Within MACE-MPA-0 (machine-learned potential), Cu2CdGeSTe3 (Cm) is found to have a V/N of 27.3 Å³ per atom. Within WC, Lu3In3Te5Se (Cm, #8) (remark: doubtful: it includes the strain energy of another functional's geometry) is found to have a mixing enthalpy with respect to R3m LuInSe2 and R3m LuInTe2 of 1.857 meV/atom. Within PBEsol, Sc5AsTe5 (C2/m, #12) is found to have a density of states within about 0.4 eV of the Fermi energy of 0.393 states/eV per atom. Ca2PtO4 (Cmmm) was studied in r2SCAN+D3(BJ), where its theoretical maximum bandgap in the neighbourhood of the Fermi energy equals 1.698 eV and its theoretical energy separation between the highest filled and lowest empty states equals 1.698 eV. A (110) film of Pd8ZnIn2 (about 12 Å thick (on the ordered crystal's own axes), with Cd for the outermost In) was studied in PBEsol, where its ⟨dNN⟩ equals 2.658 Å, its thickness t measured between outermost atomic centres equals 10.88 Å and its shortest interatomic distance between a substituted site and the remainder of the film equals 2.728 Å. Within HSE06, TiTaAl4 (Cmcm, #63) is found to have a density of states within about 0.4 eV of the Fermi energy of 0.339 states/eV per atom. FePt4Pd4 (I4/mmm) was studied in EAM (force field), where its V/N equals 14.3 Å³ per atom. Within PET-MAD-S 1.6 (machine-learned potential), Hg2ZnSe3 (P3m1, #156) is found to have a V/N of 27.3 Å³ per atom. NiAu4 (I4/m, #87) was studied in PBEsol, where its V/N equals 16.0 Å³ per atom. Within PBEsol, TaNbMoMn (P4mm, #99) (remark: without LO-TO splitting) is found to have an ω_max(Γ) of 268 cm^-1. Br substituting for Te in stannite Cu2ZnSiTe4 (I-42m) (1 in 16) was studied in r2SCAN, where its theoretical energy separation between the highest filled and lowest empty states equals 0.189 eV. The (001) face of RbAuBr4 (P21/c, #14) (film thickness 17.5 Å) was studied in HSE06, where its CBM depth below vacuum equals 5.03 eV. The neutral point defect F_i in LiBaP (P63/mmc, #194) (24-atom cell, chemical potentials of the pure elements) was studied in PBEsol+D3(BJ) (remark: doubtful: it includes the strain energy of another functional's geometry), where its energy of formation equals -3.78 eV. Within HSE06, Sr3VSi2O8 (P-3m1, #164) is found to have a theoretical maximum bandgap in the neighbourhood of the Fermi energy of 3.377 eV, a theoretical energy separation between the highest filled and lowest empty states of 3.377 eV and a highest spin magnetic moment among all atomic sites of 2.379 μB. The neutral point defect Pt_Te in Sc6PtTe2 (P31m, #157) (27-atom cell, chemical potentials of the pure elements) was studied in HSE06 (remark: doubtful: it includes the strain energy of another functional's geometry), where its energy of formation equals 0.50 eV. BaTiO3 (C2221, #20) was studied in HSE06, where its theoretical maximum bandgap in the neighbourhood of the Fermi energy equals 3.561 eV and its theoretical energy separation between the highest filled and lowest empty states equals 3.561 eV. Experiment gives BaTiO3 (perovskite, P4mm) a band gap of 3.3 eV (approximate). A freestanding sheet of As3Se4 (R-3m, #166) (number of layers: 2) was studied in vdW-DF3-opt1 (remark: doubtful), where its density of states within about 0.2 eV of the Fermi energy equals 0.380 states/eV per atom. Within HSE06, Zn substituting for Al (11-fold site) in Fe5Al8 (I-43m) (1 in 16) is found to have a density of states within about 0.4 eV of the Fermi energy of 0.293 states/eV per atom, a degree of spin polarisation around EF of -15.43 %, a total spin magnetic moment of the cell of 21.47 μB and a highest spin magnetic moment among all atomic sites of 2.772 μB. Within r2SCAN, SnZn2Sb2 (I4cm, #108) (remark: doubtful) is found to have a density of states within about 0.2 eV of the Fermi energy of 0.281 states/eV per atom. Within HSE06, the point defect Ba_K (18-fold site) in K2PdO2 (Cmc21, #36) (1/12 substitution) is found to have a theoretical maximum bandgap in the neighbourhood of the Fermi energy of 1.653 eV, a theoretical energy separation between the highest filled and lowest empty states of 0.946 eV, a total spin magnetic moment of the cell of 1 μB and a highest spin magnetic moment among all atomic sites of 0.388 μB. Within HISS, Al5P3As2 (C2, #5) is found to have a theoretical E_gap of 2.49 eV. Within vdW-DF2, the neutral point defect Se_Ga (site 3 of 3) in In5Ga3TeSe7 (Pm, #6) (32-atom simulation cell) is found to have a total spin magnetic moment of the cell of 1 μB and a highest spin magnetic moment among all atomic sites of 0.447 μB. Within PBEsol, CuSnSb (P3m1, #156) is found to have a theoretical E_gap of 0.00 eV. Within r2SCAN+D3(BJ), Mg2Zn4S5N (Cm, #8) (closely spaced dopants) is found to have a theoretical maximum bandgap in the neighbourhood of the Fermi energy of 2.505 eV and a theoretical energy separation between the highest filled and lowest empty states of 0.000 eV.